HSE06 ΔSCF on r2SCAN+rVV10 geometries predicts that a surface Hf atom (bonded to 6 O, and to Cl of the adsorbate; 1.4 Å below the adsorbate-free surface's top heavy atom) beside intact adsorbed SiMeCl3 on a-HfO₂ with OH coverage of 6.7 nm⁻² (surface coverage 0.84 nm⁻²) (remark: its lab check passed, but had no case like this; one small patch, and a learned potential made the glass; its calibration, in a metal, may not carry over; at best metastable, as a reacted form is lower; a bond of the surface opens; less sure for a transition metal in a compound) has a core-level Hf 4f7/2 binding energy (from the vacuum level of the adsorbate-free surface, calibrated to one measured line) of 21.26 eV.